First-principles data

hybrid DFT (HSE06) predicts that Cd substituting for In (site 2 of 4) in AuInSn [Cm] (1 in 12) has a density of states within about 0.4 eV of the Fermi level of 0.325 states/eV per atom. DFT (PBEsol) predicts that a Cd-on-Cu substitution (Cd_Cu) in Pt7Cu [Fm-3m, cubic] (1/4 substitution) has a density of states within about 0.4 eV of the Fermi level of 1.104 states/eV per atom. DFT (PBEsol) predicts that a neutral Fe antisite on the Ti site (Fe_Ti) in Ti3FeAl3Si2 [P31m, trigonal] (27-site supercell) has a density of states within about 0.4 eV of the Fermi level of 0.667 states/eV per atom, a spin polarisation near the Fermi level of -10.81 % and a largest spin moment on one atom of 1.845 μB. SOGGA11 predicts that a Be-on-Mn substitution (Be_Mn) in MnFe2Si [Fm-3m, cubic] (1/8 substitution) has a density of states within about 0.4 eV of the Fermi level of 0.831 states/eV per atom, a spin polarisation near the Fermi level of 70.07 %, a net spin moment of the cell of 19 μB and a largest spin moment on one atom of 2.502 μB. MS-PBEl predicts that Sc2V2Ge2N [I4/mmm, tetragonal] has a density of states within about 0.4 eV of the Fermi level of 0.757 states/eV per atom. DFT (r2SCAN) gives a neutral missing Ru atom (V_Ru) (14-fold site) in Ru3GeSi2 [P4/mmm, tetragonal] (24-site supercell) a density of states within about 0.4 eV of the Fermi level of 0.259 states/eV per atom. DFT (r2SCAN) predicts that a neutral missing Si atom (Va_Si) in TaVSi2As2 [P4mm, tetragonal] (24-site supercell) has a density of states within about 0.4 eV of the Fermi level of 0.362 states/eV per atom. optPBE-vdW gives Heusler TiCu2Al a density of states within about 0.4 eV of the Fermi level of 0.464 states/eV per atom. optB88-vdW predicts that Sc6Al2N [Fm-3m, cubic] has a density of states within about 0.4 eV of the Fermi level of 0.852 states/eV per atom. DFT-LDA predicts that Ni2HfGe2 [P4/nmm, tetragonal] has a density of states within about 0.4 eV of the Fermi level of 0.468 states/eV per atom. r2SCAN+rVV10 predicts that a Cd-on-Bi substitution (Cd_Bi) (8-fold site) in MgLa3Bi5 [P63/mcm, hexagonal] (1/20 substitution) has a density of states within about 0.4 eV of the Fermi level of 0.514 states/eV per atom. DFT (r2SCAN) predicts that a neutral C vacancy (site 1 of 2) in Zr4C3P [P63/mmc] (48-atom cell) has a density of states within about 0.4 eV of the Fermi level of 0.236 states/eV per atom. MN15-L predicts that a neutral Cr antisite on the Ga site (Cr_Ga) in NbCr4Ga [F-43m, cubic] (24-site supercell) has a density of states within about 0.4 eV of the Fermi level of 0.712 states/eV per atom, a spin polarisation near the Fermi level of 13.81 %, a net spin moment of the cell of 1.696 μB and a largest spin moment on one atom of 3.289 μB. HSE03 gives HfTa2NbC4 [R3m] a density of states within about 0.4 eV of the Fermi level of 0.260 states/eV per atom. DFT (PBEsol) predicts that Sn substituting for Ga in L12 Fe3Ga [Pm-3m] (1 in 8) has a density of states within about 0.4 eV of the Fermi level of 0.646 states/eV per atom, a spin polarisation near the Fermi level of -23.26 %, a net spin moment of the cell of 55.01 μB and a largest spin moment on one atom of 2.364 μB. r2SCAN+rVV10 predicts that a Ru-on-Co substitution (Ru_Co) (next to 8 Co and 4 Fe) in FeCo2Ni2 [I4mm, tetragonal] (1/18 substitution) has a density of states within about 0.4 eV of the Fermi level of 0.861 states/eV per atom, a spin polarisation near the Fermi level of -64.76 %, a net spin moment of the cell of 69.89 μB and a largest spin moment on one atom of 2.950 μB. hybrid DFT (HSE06) predicts that a neutral Zn interstitial in Y3Zn [P4/mmm] (32-atom cell) has a density of states within about 0.4 eV of the Fermi level of 0.945 states/eV per atom. hybrid DFT (HSE06) predicts that hexagonal close-packed aluminum has a density of states within about 0.4 eV of the Fermi level of 0.394 states/eV per atom. DFT (r2SCAN) predicts that a Pb-on-Mg substitution (Pb_Mg) in antiperovskite MgCo3C [Pm-3m, cubic] (1/8 substitution) (remark: doubtful) has a density of states within about 0.4 eV of the Fermi level of 0.795 states/eV per atom and a net spin moment of the cell of 22.8 μB. DFT (PBEsol) gives LaCoIn5 [P4/mmm, tetragonal] a density of states within about 0.4 eV of the Fermi level of 0.475 states/eV per atom. AM05 predicts that a neutral O interstitial in Ru4Rh5 [I4/mmm] (27-atom cell) has a density of states within about 0.4 eV of the Fermi level of 0.953 states/eV per atom. hybrid DFT (HSE06) predicts that Pt substituting for Pd (site 1 of 3) in Sr2Pd4InAs3 [C222] (1 in 12) has a density of states within about 0.4 eV of the Fermi level of 0.429 states/eV per atom. vdW-DF gives Ni3MoAl2B4 [Cm] a density of states within about 0.4 eV of the Fermi level of 0.326 states/eV per atom. DFT-LDA gives Ta2Mo3 [P4/mmm, tetragonal] a density of states within about 0.4 eV of the Fermi level of 0.622 states/eV per atom.